| crystal | space group | method | remark | result |
|---|---|---|---|---|
| gold monoiodide | Cmme | r2SCAN+rVV10 shifted to the HSE06 gap | - | refractive index at 589 nm (along a) 2.89; refractive index at 589 nm (along b) 2.61; refractive index at 589 nm (along c) 2.86 |
| MnHf6Ge2 | P-62m | r2SCAN | - | Curie temperature 315 K; mean field temperature 505 K; Curie Weiss temperature 505 K; magnon bandwidth 182 meV |
| UNi4In | F-43m | r2SCAN | - | interband ε2 (0.5 eV) 76; interband ε2 (0.75 eV) 46; interband ε2 (1 eV) 36; interband ε2 (1.25 eV) 32; interband ε2 (1.5 eV) 28; interband ε2 (2 eV) 20 |
| GaTa5P2 | I4/mcm | r2SCAN | - | formation energy -0.7 eV per atom |
| Mn3AgI8 | C2/m | r2SCAN+U+rVV10 | - | plasma frequency 0.97 eV; rms Fermi velocity 1.93 ×10⁵ m/s; resistivity times mean free path 114 ×10⁻¹⁶ Ω m²; lowest plasma frequency 0.71 eV; highest plasma frequency 1.10 eV; resistivity times mean free path along best axis 90.3 ×10⁻¹⁶ Ω m² |
| Pd5CoP | P4/mmm | r2SCAN | - | colour CIELAB (L*) 81; colour CIELAB (a*) -1; colour CIELAB (b*) 0.00; colour CIELAB (C*) 1 |
| GaBaF5 | P21 | r2SCAN | - | formation energy -3.5 eV per atom |
| BaPtZn | P63/mmc | r2SCAN | - | mean Bader basin volume (Ba) 26.9 Å³; mean Bader basin volume (Pt) 32.2 Å³; mean Bader basin volume (Zn) 19.1 Å³ |
| La2PH2I | P-3m1 | r2SCAN | - | distance to the next valence band 0.61 eV |
| SrLa3NiCoO8 | Pm | r2SCAN+U | - | gap slope with pressure -2.6 meV/GPa; calculated gap slope with log volume 0.39 eV; calculated least direct gap slope with log volume 0.39 eV; log moment slope with log volume 0.24; hydrostatic bulk modulus 152 GPa |
| AlCo6Ge | P4/mmm | r2SCAN | - | electrons per atom (filled shells, Co 3d) 7.8; band centre from the Fermi level (filled shells, Co 3d) -2.74 eV; electrons per atom (filled shells, Al 3p) 2.6; band centre from the Fermi level (filled shells, Al 3p) -4.36 eV; electrons per atom (filled shells, Ge 4s) 1.5; band centre from the Fermi level (filled shells, Ge 4s) -10.14 eV |
| Pt8PdCaSr2 | R-3m | r2SCAN | - | mean interband ε2 from 800 to 2500 nm 39 |
| Ir9Y2La | R-3m | r2SCAN | - | electrons per atom (filled shells, Ir 5d) 7.9; band centre from the Fermi level (filled shells, Ir 5d) -3.06 eV |
| Ba6PN2I3 | C2/m | r2SCAN+rVV10 | - | formation energy -1.4 eV per atom |
| Na2ScInS4 | P2/m | r2SCAN | - | formation energy -1.5 eV per atom |
| WCd2MgO6 | P21/c | r2SCAN | - | hole mass (at 4° from a) 3.1 m_e; hole mass (along b) 3.5 m_e; hole mass (at 4° from the normal to the ab plane) 4.8 m_e |
| L10 RhV | - | r2SCAN | - | mean Bader basin volume (V) 9.9 Å³; mean Bader basin volume (Rh) 16.9 Å³ |
| SnTaTe2 | P63/mmc | HSE06 | - | calculated band gap with spin-orbit coupling 0.00 eV |
| Rb4TlBr6 | P4/mnc | r2SCAN+rVV10 | - | reflectance (450 nm) 7 %; reflectance (550 nm) 11 %; reflectance (633 nm) 24 %; reflectance (650 nm) 24 % |
| Fe9LaGe4 | I4/mcm | r2SCAN | - | states at the Fermi level 0.61 per eV per atom |
| Mn4Cr3V | Pmmm | r2SCAN | - | electrons per atom (filled shells, V 3d) 4.0; band centre from the Fermi level (filled shells, V 3d) -2.01 eV; electrons per atom (filled shells, Cr 3d) 5.1; band centre from the Fermi level (filled shells, Cr 3d) -2.79 eV; electrons per atom (filled shells, Mn 3d) 5.6; band centre from the Fermi level (filled shells, Mn 3d) -3.41 eV |
| Cs3NdSm2Te6 | C2/m | r2SCAN+rVV10 shifted to the HSE06 gap | 4f levels left out | calculated onset above band gap 0.76 eV; onset of direct absorption at 10 per μm 2.73 eV; direct absorption at 589 nm 0.00 per μm; efficiency of an ideal solar cell 0.5 μm thick by direct absorption 6.8 % |
| In2YBa | P4/mmm | r2SCAN | - | volume 32 Å³ per atom |
| Al4CuCa2Ge2 | I4/mmm | r2SCAN | - | field gradient Vzz (Ge) 1.02 ×10²¹ V/m²; field gradient's asymmetry (Ge) 0.00; quadrupole coupling size (Ge) 4.82 MHz; highest NQR line (Ge) 0.803 MHz |
| Sr2Cu2GaAlO7 | Ima2 | HSE06 | - | calculated least direct gap 3.60 eV |
| Ac2SeSF2 | P-3m1 | r2SCAN | - | field gradient Vzz (Ac) 32.4 ×10²¹ V/m²; field gradient's asymmetry (Ac) 0.00; field gradient Vzz (Se) 2.17 ×10²¹ V/m²; field gradient's asymmetry (Se) 0.00; field gradient Vzz (S) 0.57 ×10²¹ V/m²; field gradient's asymmetry (S) 0.00 |
| C12H14O2 | P-1 | r2SCAN+rVV10 | - | elastic constant (C45) 5.5 GPa; elastic constant (C46) 1.0 GPa; elastic constant (C56) 0.3 GPa |
| LaScIr | Pnma | r2SCAN | - | permittivity at 633 nm (ε1) 1.5; permittivity at 633 nm (ε2) 15 |
| Cu3CaRb2F12 | C2/m | r2SCAN | - | volume 15 Å³ per atom |
| Cu2Sb3 | R-3c | r2SCAN | - | reflectance (450 nm) 76 %; reflectance (550 nm) 80 %; reflectance (633 nm) 81 %; reflectance (650 nm) 81 % |
| MoPt9In2 | P4/mmm | r2SCAN | - | elastic constant (C11) 320 GPa; elastic constant (C12) 194 GPa; elastic constant (C13) 192 GPa; elastic constant (C33) 307 GPa; elastic constant (C44) 94.0 GPa; elastic constant (C66) 105 GPa |
| Ru6Zr2B | Fm-3m | r2SCAN | - | reflectance (450 nm) 51 %; reflectance (550 nm) 57 %; reflectance (633 nm) 52 %; reflectance (650 nm) 51 % |